Simulation summary

compound; system; functional; remark; overall mean magnitude of the ⁷¹Ga NMR quadrupolar coupling C_Q [MHz]; ⁷¹Ga QCC C_Q (mean magnitude over the 14 atoms with oxygen coordination number 4) [MHz]; ⁷¹Ga QCC C_Q (mean magnitude over the 10 atoms with oxygen coordination number 5) [MHz]
amorphous In-Ga-O with In:Ga = 2:1; 24 Ga atoms, pristine structure from quench run 7; r2SCAN with semicore states; "such values missed their lab check; a learned potential made the glass"; 21.1; 23.1; 18.4